{"formula": "monoclinic Ba7Pt5", "sg": "C2/m, No. 12", "xc": "r2SCAN", "compression modulus [GPa]": 32}
{"formula": "rhombohedral ZnTiV(PO4)3", "sg": "R3c, No. 161", "xc": "r2SCAN+U", "compression modulus [GPa]": 146}
{"formula": "cubic Gd2RhIr", "sg": "Fm-3m, No. 225", "xc": "r2SCAN", "compression modulus [GPa]": 120}
{"formula": "olivine-type CaMgGeO4", "xc": "r2SCAN", "compression modulus [GPa]": 105}
{"formula": "Nb4O5", "sg": "P42/nmc", "xc": "PBEsol", "compression modulus [GPa]": 248}
{"formula": "orthorhombic La4O4Se2S", "sg": "Amm2, No. 38", "xc": "r2SCAN", "compression modulus [GPa]": 83}
{"formula": "tetragonal NiTiTeO6", "sg": "P4_2nm, No. 102", "xc": "r2SCAN+U", "compression modulus [GPa]": 198}
{"formula": "tetragonal CuIn2AsTe2", "sg": "I-4m2, No. 119", "xc": "r2SCAN", "compression modulus [GPa]": 52}